Compound	Symmetry	Theory	Calculated lowest direct bandgap [eV]
strontium bismuth tantalum oxide Sr₂BiTaO₆	No. 12	DFT-PBEsol	2.455